DFT results

According to GGA-PBEsol, MgZn5S5Se (space group P3m1) (remark: doubtful) has a κph ∥ c at room temperature of 8.104 W/mK. According to revTPSS, MgB2C2 (space group #58) has a formation energy of -0.21 eV per atom. According to HSE, potassium sodium tin oxide (K2Na2SnO4) (space group #12) has an avg. NN distance at the Sn site (6 neighbors) of 2.159 Å. According to HSE, HfTiSn2C4 (space group P3m1) (remark: without LO-TO splitting) has a highest optical phonon frequency at Γ of 757 1/cm.